DFT results

2×2 adatom structure of clean Ge(111), neutral S atom on Ge's site, periodic surface cell, 1.66 nm² by rev-vdW-DF2//r²SCAN+rVV10 (remark: r2SCAN+rVV10 missed its lab check; the dopant has lost some of that site's bonds) → segregation energy from layer 6 to the adatom position, negative if favored -1.32 eV
bare AlN(000-1)-2×2 surface with Al adatoms, neutral B atom on Al's site, periodic surface cell, 1.00 nm² by RPBE//r²SCAN+rVV10 (remark: r2SCAN+rVV10 missed its lab check) → segregation energy from layer 6 to the adatom position, negative if favored -1.41 eV, E_seg (layer 6 → layer 2), negative if favorable -0.80 eV, segregation energy from layer 6 to layer 4, negative if favorable -0.12 eV